| compound | symmetry | system | theory | Seebeck coefficient with 10²⁰ electrons per cm³ at 300 K, with scattering in proportion to the density of states [μV/K] | Seebeck coefficient with 10²⁰ holes per cm³ at 300 K, with scattering in proportion to the density of states [μV/K] |
|---|---|---|---|---|---|
| cubic CaMg₁₅Si₈ | No. 216 | temperature: 300, doping: 20 | scattering in proportion to the density of states in r²SCAN | -60 | 172 |
| cubic NdNiSb | No. 216 | temperature: 300, doping: 20 | scattering in proportion to the density of states in r²SCAN with spin-orbit coupling | -205 | 75 |